## interfacial Si dangling bond with two Si and one Ge neighbours at SiO2 on Si0.5Ge0.5(001) coherently strained to Si, 0.8 Å into the Si0.5Ge0.5 from interface 2, total charge 0, reaction: Si• + HCl → Si-Cl + H
hybrid DFT (HSE06) results
remark: one path at one site in one model; not checked against measurements
E(separated products) − E(separated reactants): 1.26 eV

## Sb_Zn-doped Zn2SnO4 (P4122) at 6.25% site fraction, 1.5×10²¹ Sb/cm³, neutral impurity under periodic boundary conditions, site surrounded by 4 O, site-symmetry group 2, cell held at the undoped r2SCAN lattice, without spin-orbit coupling
LAK on r2SCAN geometries results
remark: not checked against measurements
Fermi energy referenced to the CBM (RBA, dopant-free host, same electron density): 1.361 eV
Fermi-level DOS of the undoped crystal in the rigid-band approximation (RBA) at the same electron density n: 2.2e+21 per eV per cm³

## reaction Ni(CH2CHCH2)(Cp)* → Ni(CH2CHCH)(Cp)* + H* on Al/Ni-terminated NiAl(110) precovered with 3.0 (Cp) per nm², surface cell area 1.64 nm²
rev-vdW-DF2 results
remark: the barrier may be too high, as the path starts above the reactants' lowest state
d_TS(C-H), breaking bond: 1.65 Å
imaginary frequency of the transition state (magnitude, rigid slab): 761 1/cm
transition-state net Bader charge of the adsorbate: -0.26 e
E_ZPE(TS) − E_ZPE(IS): -0.20 eV

## bare (0001) β-Si3N4, C atom (in C6H18N3Si; bonded to 3 H and N; C-N 1.50 Å; one of 4 alike) of reacted SiH(NMe2)3 (split into C6H18N3Si (on N and Si) and H (on N)), adsorbed at a surface density of 0.67 × 10¹⁴ per cm²
PBEsol ΔSCF on r2SCAN+rVV10 geometries results
remark: its lab check passed, but had no case like this; the surface is metastable, as it has a lower form; other products may be lower
C 1s binding energy (referenced to the vacuum level of the adsorbate-free surface, calibrated to one measured line): 291.19 eV

## hydroxylated monoclinic HfO2(-111), with 2.3 terminal OH and 2.3 bridging OH per nm², band of the bend of OH bonded to two Hf (the highest in wavenumber of 4 such; one mode per cell) at the reacting site before the step O-H* + O-MoO2Cl* → (O)2MoO2* + HCl (earlier: MoO2Cl2 binds at O-H and loses Cl as HCl), 1.3 nm² cell
r2SCAN+rVV10 results
remark: not checked against measurements; other bonds also changed, which the equation doesn't show
IR intensity per cell with the field normal to the surface: 0.5 km/mol

## the gas-phase oxygen transfer IrCl(CO)3 + N2O → IrOCl(CO)3 + N2
transition-state theory with Eckart tunneling on PBE0-D3(BJ)//ωB97X-D3(BJ) results
remark: the same calculation in ωB97M-V missed its lab check on rates; part of the path wasn't followed, so the barrier may be higher; a far lower saddle may exist
base-10 logarithm of the limiting high-pressure rate constant k_∞ in cm³ molecule⁻¹ s⁻¹ at 100 °C: -42.4
base-10 logarithm of the limiting high-pressure rate constant k_∞ in cm³ molecule⁻¹ s⁻¹ at 200 °C: -36.2
base-10 logarithm of the limiting high-pressure rate constant k_∞ in cm³ molecule⁻¹ s⁻¹ at 300 °C: -32.0
base-10 logarithm of the limiting high-pressure rate constant k_∞ in cm³ molecule⁻¹ s⁻¹ at 400 °C: -29.1

## Cl-covered In0.5Ga0.5As(110) at a coverage of 12.3 Cl atoms/nm², starting from the clean surface, 1.46 nm² surface cell
RPBE//r2SCAN+rVV10 results
remark: a rebuilt layer, which a real surface needn't reach; r2SCAN+rVV10 missed its lab check on level shifts; the alloy is an ordered stand-in
vacuum level offset between the modified and unmodified surfaces (modified minus unmodified), referenced to the bulk-like region of the slab: 1.59 eV

## a shorted capacitor of wurtzite Al0.67Sc0.33N (0001) between Mo(110) electrodes, 8 cation planes thick, ordered alloy with zigzag chains of the rarer cation, bcc Mo strained to fit the film, abrupt single-domain model, polarized from bottom to top, with one N moved from the film's outermost layer into the electrode at the top interface, one per 83 Å², neutral cell
PBEsol with a finer k-mesh on r2SCAN+rVV10 geometries results
remark: not checked against measurements
energy change on moving that nitrogen atom into the electrode: 1.51 eV